Computed values

Within r2SCAN+U, NiCrO(PO₄) (C2/c) is found to have a √⟨u_a²⟩ of P at 298 K of 0.052 Å, a √⟨u_b²⟩ of P at 298 K of 0.052 Å, a u_rms,∥c(P, 298 K) of 0.055 Å, a √⟨u_a²⟩ of O at 298 K of 0.073 Å, a √⟨u_b²⟩ of O at 298 K of 0.072 Å and a u_rms,∥c(O, 298 K) of 0.085 Å.

Within r²SCAN, CuAl₂CrTi₂S₈ (Cm) is found to have a √⟨u_a²⟩ of S at 298 K of 0.080 Å, a √⟨u_b²⟩ of S at 298 K of 0.081 Å and a u_rms,∥c(S, 298 K) of 0.080 Å.

Within r2SCAN+rVV10, TaOF3 (Cmcm) is found to have a √⟨u_a²⟩ of F at 298 K of 0.121 Å, a √⟨u_b²⟩ of F at 298 K of 0.117 Å and a u_rms,∥c(F, 298 K) of 0.124 Å.

apatite-type Ba₁₀(PO₄)₆S was studied in r²SCAN, where its u_rms,∥c(Ba, 298 K) equals 0.090 Å, its Ba RMS displacement ⊥ c at 298 K equals 0.107 Å, its u_rms,∥c(P, 298 K) equals 0.084 Å, its P RMS displacement ⊥ c at 298 K equals 0.087 Å, its u_rms,∥c(O, 298 K) equals 0.121 Å and its O RMS displacement ⊥ c at 298 K equals 0.131 Å.

rubidium vanadyl phosphate (RbVO(PO₄)) (P2₁2₁2₁) was studied in r2SCAN+U, where its √⟨u_a²⟩ of P at 298 K equals 0.089 Å, its √⟨u_b²⟩ of P at 298 K equals 0.096 Å, its u_rms,∥c(P, 298 K) equals 0.093 Å, its √⟨u_a²⟩ of O at 298 K equals 0.127 Å, its √⟨u_b²⟩ of O at 298 K equals 0.126 Å and its u_rms,∥c(O, 298 K) equals 0.121 Å.

BiSnSbO6 (P-31c) was studied in r²SCAN, where its u_rms,∥c(O, 298 K) equals 0.089 Å and its O RMS displacement ⊥ c at 298 K equals 0.081 Å.

Th2B2C3 (Pnnm) was studied in r²SCAN, where its √⟨u_a²⟩ of C at 298 K equals 0.073 Å, its √⟨u_b²⟩ of C at 298 K equals 0.064 Å and its u_rms,∥c(C, 298 K) equals 0.084 Å.

Ba2V2O7 (P-1) was studied in r²SCAN, where its √⟨u_a²⟩ of O at 298 K equals 0.124 Å, its √⟨u_b²⟩ of O at 298 K equals 0.123 Å and its u_rms,∥c(O, 298 K) equals 0.115 Å.

Mg₃VO₄ (P2/c) was studied in r2SCAN+U, where its √⟨u_a²⟩ of O at 298 K equals 0.063 Å, its √⟨u_b²⟩ of O at 298 K equals 0.064 Å and its u_rms,∥c(O, 298 K) equals 0.064 Å.

Li2CdGeO4 (Pmn21) was studied in r²SCAN, where its √⟨u_a²⟩ of Ge at 298 K equals 0.070 Å, its √⟨u_b²⟩ of Ge at 298 K equals 0.079 Å, its u_rms,∥c(Ge, 298 K) equals 0.078 Å, its √⟨u_a²⟩ of O at 298 K equals 0.088 Å, its √⟨u_b²⟩ of O at 298 K equals 0.095 Å and its u_rms,∥c(O, 298 K) equals 0.094 Å.

Within r²SCAN, Ca₃MoN₃ (Cmcm) is found to have a √⟨u_a²⟩ of Ca at 298 K of 0.080 Å, a √⟨u_b²⟩ of Ca at 298 K of 0.084 Å, a u_rms,∥c(Ca, 298 K) of 0.079 Å, a √⟨u_a²⟩ of Mo at 298 K of 0.064 Å, a √⟨u_b²⟩ of Mo at 298 K of 0.064 Å and a u_rms,∥c(Mo, 298 K) of 0.066 Å.

Within r²SCAN, Al4SiO8 (C2/m) is found to have a √⟨u_a²⟩ of Al at 298 K of 0.058 Å, a √⟨u_b²⟩ of Al at 298 K of 0.052 Å, a u_rms,∥c(Al, 298 K) of 0.057 Å, a √⟨u_a²⟩ of Si at 298 K of 0.062 Å, a √⟨u_b²⟩ of Si at 298 K of 0.053 Å and a u_rms,∥c(Si, 298 K) of 0.056 Å.

gallium(III) fluoride (GaF₃) (Cmcm) was studied in r²SCAN, where its √⟨u_a²⟩ of Ga at 298 K equals 0.072 Å, its √⟨u_b²⟩ of Ga at 298 K equals 0.073 Å, its u_rms,∥c(Ga, 298 K) equals 0.070 Å, its √⟨u_a²⟩ of F at 298 K equals 0.104 Å, its √⟨u_b²⟩ of F at 298 K equals 0.103 Å and its u_rms,∥c(F, 298 K) equals 0.102 Å.

Within r²SCAN, La2MnO2Se2 (Cmc21) is found to have a √⟨u_a²⟩ of La at 298 K of 0.075 Å, a √⟨u_b²⟩ of La at 298 K of 0.081 Å, a u_rms,∥c(La, 298 K) of 0.088 Å, a √⟨u_a²⟩ of Mn at 298 K of 0.124 Å, a √⟨u_b²⟩ of Mn at 298 K of 0.139 Å and a u_rms,∥c(Mn, 298 K) of 0.107 Å.

SrZr₄(AsO₄)₆ (R-3) was studied in r²SCAN, where its u_rms,∥c(Sr, 298 K) equals 0.074 Å, its Sr RMS displacement ⊥ c at 298 K equals 0.199 Å, its u_rms,∥c(Zr, 298 K) equals 0.071 Å, its Zr RMS displacement ⊥ c at 298 K equals 0.080 Å, its u_rms,∥c(As, 298 K) equals 0.088 Å and its As RMS displacement ⊥ c at 298 K equals 0.081 Å.

Within r2SCAN+rVV10, Sr₃InP₃ (Pnma) is found to have a √⟨u_a²⟩ of P at 298 K of 0.099 Å, a √⟨u_b²⟩ of P at 298 K of 0.091 Å and a u_rms,∥c(P, 298 K) of 0.102 Å.

La₃BiO₇ (Cmcm) was studied in r²SCAN, where its √⟨u_a²⟩ of O at 298 K equals 0.110 Å, its √⟨u_b²⟩ of O at 298 K equals 0.125 Å and its u_rms,∥c(O, 298 K) equals 0.088 Å.

ZnV₃O₇ (P-1) was studied in r2SCAN+U, where its √⟨u_a²⟩ of Zn at 298 K equals 0.100 Å, its √⟨u_b²⟩ of Zn at 298 K equals 0.093 Å, its u_rms,∥c(Zn, 298 K) equals 0.092 Å, its √⟨u_a²⟩ of V at 298 K equals 0.105 Å, its √⟨u_b²⟩ of V at 298 K equals 0.102 Å and its u_rms,∥c(V, 298 K) equals 0.101 Å.

Ca₂YW₂O₈(AsO₄) (I4₁/a) was studied in r²SCAN, where its u_rms,∥c(As, 298 K) equals 0.071 Å, its As RMS displacement ⊥ c at 298 K equals 0.066 Å, its u_rms,∥c(O, 298 K) equals 0.089 Å and its O RMS displacement ⊥ c at 298 K equals 0.090 Å.

Within r²SCAN, TlV₅S₈ (Cm) is found to have a √⟨u_a²⟩ of S at 298 K of 0.081 Å, a √⟨u_b²⟩ of S at 298 K of 0.078 Å and a u_rms,∥c(S, 298 K) of 0.084 Å.

Within r2SCAN+rVV10, Sr₃AlSb₃ (Cmce) is found to have a √⟨u_a²⟩ of Sb at 298 K of 0.106 Å, a √⟨u_b²⟩ of Sb at 298 K of 0.111 Å and a u_rms,∥c(Sb, 298 K) of 0.105 Å.

K3BaCu7S6 (C2/m) was studied in r²SCAN, where its √⟨u_a²⟩ of K at 298 K equals 0.140 Å, its √⟨u_b²⟩ of K at 298 K equals 0.132 Å, its u_rms,∥c(K, 298 K) equals 0.129 Å, its √⟨u_a²⟩ of Ba at 298 K equals 0.119 Å, its √⟨u_b²⟩ of Ba at 298 K equals 0.122 Å and its u_rms,∥c(Ba, 298 K) equals 0.111 Å.

Bi5Fe2O12 (C2/m) was studied in r2SCAN+U, where its √⟨u_a²⟩ of Bi at 298 K equals 0.087 Å, its √⟨u_b²⟩ of Bi at 298 K equals 0.084 Å, its u_rms,∥c(Bi, 298 K) equals 0.077 Å, its √⟨u_a²⟩ of Fe at 298 K equals 0.072 Å, its √⟨u_b²⟩ of Fe at 298 K equals 0.072 Å and its u_rms,∥c(Fe, 298 K) equals 0.083 Å.

Within r²SCAN, trimagnesium diborate (Mg₃(BO₃)₂) (Pnnm) is found to have a √⟨u_a²⟩ of O at 298 K of 0.065 Å, a √⟨u_b²⟩ of O at 298 K of 0.077 Å and a u_rms,∥c(O, 298 K) of 0.069 Å.

hambergite (Be₂(BO₃)(OH)) was studied in r²SCAN, where its √⟨u_a²⟩ of Be at 298 K equals 0.068 Å, its √⟨u_b²⟩ of Be at 298 K equals 0.077 Å, its u_rms,∥c(Be, 298 K) equals 0.076 Å, its √⟨u_a²⟩ of H at 298 K equals 0.146 Å, its √⟨u_b²⟩ of H at 298 K equals 0.142 Å and its u_rms,∥c(H, 298 K) equals 0.144 Å.

Sc₂GeTe₄ (C2/m) was studied in r2SCAN+rVV10, where its √⟨u_a²⟩ of Sc at 298 K equals 0.117 Å, its √⟨u_b²⟩ of Sc at 298 K equals 0.108 Å, its u_rms,∥c(Sc, 298 K) equals 0.105 Å, its √⟨u_a²⟩ of Ge at 298 K equals 0.148 Å, its √⟨u_b²⟩ of Ge at 298 K equals 0.137 Å and its u_rms,∥c(Ge, 298 K) equals 0.144 Å.

Sc3Ni2Si3 (Cmcm) was studied in r²SCAN, where its √⟨u_a²⟩ of Si at 298 K equals 0.067 Å, its √⟨u_b²⟩ of Si at 298 K equals 0.080 Å and its u_rms,∥c(Si, 298 K) equals 0.073 Å.

Within r²SCAN, CaLaMgAl2Si3O12(OH) (P21/m) is found to have a √⟨u_a²⟩ of H at 298 K of 0.141 Å, a √⟨u_b²⟩ of H at 298 K of 0.136 Å, a u_rms,∥c(H, 298 K) of 0.103 Å, a √⟨u_a²⟩ of Si at 298 K of 0.058 Å, a √⟨u_b²⟩ of Si at 298 K of 0.059 Å and a u_rms,∥c(Si, 298 K) of 0.059 Å.

ZnNi2O4 (I41/a) was studied in r2SCAN+U, where its u_rms,∥c(Zn, 298 K) equals 0.072 Å, its Zn RMS displacement ⊥ c at 298 K equals 0.072 Å, its u_rms,∥c(Ni, 298 K) equals 0.057 Å, its Ni RMS displacement ⊥ c at 298 K equals 0.058 Å, its u_rms,∥c(O, 298 K) equals 0.070 Å and its O RMS displacement ⊥ c at 298 K equals 0.071 Å.

platinum manganese (MnPt) (P4/mmm) was studied in r²SCAN, where its u_rms,∥c(Mn, 298 K) equals 0.064 Å, its Mn RMS displacement ⊥ c at 298 K equals 0.069 Å, its u_rms,∥c(Pt, 298 K) equals 0.066 Å and its Pt RMS displacement ⊥ c at 298 K equals 0.060 Å.

Ho₂SiO₄Se (Pbcm) was studied in r²SCAN, where its √⟨u_a²⟩ of O at 298 K equals 0.073 Å, its √⟨u_b²⟩ of O at 298 K equals 0.074 Å, its u_rms,∥c(O, 298 K) equals 0.076 Å, its √⟨u_a²⟩ of Se at 298 K equals 0.083 Å, its √⟨u_b²⟩ of Se at 298 K equals 0.090 Å and its u_rms,∥c(Se, 298 K) equals 0.080 Å.

LaCu2Si2 (I4/mmm) was studied in r²SCAN, where its u_rms,∥c(La, 298 K) equals 0.076 Å, its La RMS displacement ⊥ c at 298 K equals 0.063 Å, its u_rms,∥c(Cu, 298 K) equals 0.079 Å, its Cu RMS displacement ⊥ c at 298 K equals 0.096 Å, its u_rms,∥c(Si, 298 K) equals 0.075 Å and its Si RMS displacement ⊥ c at 298 K equals 0.077 Å.